Simulation summary

* K$_{4}$B$_{9}$C$_{14}$N$_{5}$ (R3, rhombohedral): r2SCAN bulk modulus 89 GPa
* Pb16PdZr3Ti12O48 (P4mm): HSEsol theoretical band gap 2.18 eV
* Ni$_{4}$Zn$_{3}$Pb (P4/nmm, tetragonal): r2SCAN formation energy -0.12 eV/atom
* NaSr3AlSb2Se2 (P2/m): r2SCAN shear modulus 25 GPa, Young's modulus 62 GPa
* Sr$_{3}$Cr$_{4}$P$_{4}$ (I4/mmm, tetragonal): r2SCAN+rVV10 exfoliation energy 47.2 meV/Å², exfoliation energy without the dispersion term 36.6 meV/Å²
* Li3Rh3Pd2In2 (R-3m): r2SCAN formation energy -0.39 eV/atom
* Ac$_{3}$Fe$_{2}$Sb$_{6}$ (P2/c, monoclinic): r2SCAN volume 29.6 Å³/atom
* Co$_{4}$Ru$_{2}$OsGa$_{5}$ (P4/mmm, tetragonal): r2SCAN density 10.98 g/cm³, energy above competing phases 103 meV/atom, cohesive energy 4.63 eV/atom, states at Fermi level 0.42 per eV per atom